First-principles data

Compound  Method  Remark  Result
film of chalcopyrite AgInTe₂ (110) on tetragonal CdZnTe₂ (112) [zincblende (110)], fit 2  r2SCAN+rVV10  -  work of separation 0.75 J/m²; shortest distance across 2.62 Å; interface dipole 0.02 eV
film of orthorhombic ScGe (001) on cubic YZn (100)  r2SCAN+rVV10  -  work of separation 2.34 J/m²; shortest distance across 2.43 Å; contact potential -0.59 eV
film of trigonal ZrTe₂ (0001) on orthorhombic Bi₂O₂S (021)  r2SCAN+rVV10  this method failed a lab check: work of separation  work of separation 0.28 J/m²
film of cubic NbC (100) on tetragonal TiAl₃ (001)  r2SCAN+rVV10  -  work of separation 2.84 J/m²; shortest distance across 2.14 Å; contact potential -0.65 eV
film of hexagonal NiSb (101̄1) on rock-salt PaAs (100)  r2SCAN+rVV10  -  work of separation 2.18 J/m²; shortest distance across 2.47 Å; contact potential 1.22 eV
KCl (001)–Sb (0001) interface  r2SCAN+rVV10  this method failed a lab check: a work of adhesion's change between two substrates  work of separation 0.17 J/m²; work of adhesion (at most twice the metal's surface energy) 0.17 J/m²; contact angle 116 degrees
P42/nmc ZrO2(001) on Pca21 HfO2(100)  r2SCAN+rVV10  -  work of separation 3.49 J/m²; shortest distance across 2.13 Å; interface dipole -0.10 eV
Pnma Ca2SiO4(010) on P2/c YTaO4(001)  r2SCAN+rVV10  -  work of separation 1.44 J/m²; shortest distance across 2.20 Å; interface dipole -1.04 eV